First-principles data

Crystal & Case & Functional & Remark & Result \\
\hline
hydroxylated α-Al$_{2}$O$_{3}$(0001) surface with 15.3 bridging OH groups per nm² & Mo atom (in a molecule with no bond to the surface; bonded to 4 N) of intact adsorbed Mo(NtBu)2(NMe2)2, areal coverage of 0.73 per square nanometer & HSE06 ΔSCF on r2SCAN+rVV10 geometries & not checked against measurements; less sure for a transition metal in a compound & core-level Mo 3d5/2 binding-energy shift (relative to Mo bonded to 4 N in gaseous Mo(NtBu)2(NMe2)2) -0.60 eV \\
OH-terminated amorphous InGaZnO$_{4}$ (6.9 OH nm⁻²) & Mo atom (in F4Mo; bonded to 4 F, and to 2 O of the surface) of the adsorbed product of the step O-H* + O-MoF5* → (O)2MoF4* + HF (earlier: MoF6 binds at O-H and loses F as HF), areal coverage of 0.86 per square nanometer & r2SCAN ΔSCF on r2SCAN+rVV10 geometries & not checked against measurements; one small patch, and a learned potential made the glass; the surface is metastable, as it has a lower form; the product may have lower forms; less sure, as electrons probably drifted into a level that the hole pulls down; less sure for a transition metal in a compound & Mo 3d5/2 binding energy shift relative to Mo bonded to 6 F in gas-phase MoF$_{6}$ -5.07 eV; Mo 3d5/2 BE shift due to final-state effects, referenced to Mo with 6 bonded F neighbors in MoF$_{6}$ vapor -2.23 eV \\
W(110), with half a layer of O in threefold hollows (2×1) & Mo atom (in ClMoO2; bonded to 2 O and Cl, and to 2 W of the surface) of reacted MoO2Cl2 (split into ClMoO2 (on W) and Cl (on W)), coverage 0.88 per nm² & PBEsol ΔSCF on r2SCAN+rVV10 geometries & not checked against measurements; other products may be lower; less sure for a transition metal in a compound & Mo 3d5/2 CLS (reference: Mo bonded to 2 O and 2 Cl in MoO$_{2}$Cl$_{2}$ gas, adsorbate-free surface WF added) -5.14 eV \\